Calculated properties

Compound  Space group  Functional  Result
Mg3B2Te6  R-3c, No. 167  DFT-r2SCAN  theoretical density 3.71 g/cc; signed distance to the hull of all other phases (positive above) 348 meV atom⁻¹; energy of cohesion 3.07 eV per atom
YCoZn4  P-6m2  DFT-r2SCAN  theoretical density 7.11 g/cc; signed distance to the hull of all other phases (positive above) 49 meV atom⁻¹; energy of cohesion 2.71 eV per atom; electronic density of states at the Fermi level N(EF) 0.38 per eV per atom
AuAg3K2Te3  C2/m, No. 12  r2SCAN+rVV10  theoretical density 6.45 g/cc; energy of cohesion 3.03 eV per atom
BeV4O9  P4/n  r2SCAN+U  theoretical density 3.76 g/cc
HfNi2Ac2Sb2F4  P-3m1, No. 164  DFT-HSE06  theoretical density 8.93 g/cc; signed distance to the hull of all other phases (positive above) 19 meV atom⁻¹
Ga2Rh4NiV  P4/mmm, No. 123  DFT-PBEsol  theoretical density 10.52 g/cc; electronic density of states at the Fermi level N(EF) 0.66 per eV per atom
Hf2B  P-3m1, No. 164  DFT-r2SCAN  theoretical density 11.26 g/cc; signed distance to the hull of all other phases (positive above) 219 meV atom⁻¹; energy of cohesion 6.62 eV per atom; electronic density of states at the Fermi level N(EF) 0.46 per eV per atom
Gd3TiO6  Cmc21  r2SCAN+U  theoretical density 7.27 g/cc; signed distance to the hull of all other phases (positive above) 78 meV atom⁻¹